formula  space group  lab value  theory  remark  result
chalcopyrite silver gallium sulfide  #122  band gap 2.7 eV (chalcopyrite, 298 K)  PBE+rVV10L  -  calculated band-gap energy 1.0 eV
tetragonal GdFe<sub>2</sub>Ge<sub>2</sub>  #139  -  MACE-MPA-0 (machine-learned potential)  doubtful: it relaxed to a cell whose proportions differ from the given one's by over 8%  C<sub>44</sub> 46.96 GPa; VRH Poisson's ratio 0.318; speed of sound (longitudinal, polycrystalline) 4.208 km/s; S-wave velocity of the polycrystalline material 2.175 km/s; Debye temperature derived from elastic moduli 286.3 K
MoW3Se12  P4  -  HSEsol  doubtful: it includes the strain energy of another functional's geometry  enthalpy of mixing ΔH<sub>mix</sub> from the P4/ncc end members WSe<sub>3</sub> and MoSe<sub>3</sub> -0.549 meV atom⁻¹
rhombohedral scandium aluminate  #155  -  DFT (PBE)  -  calculated band-gap energy 4.4 eV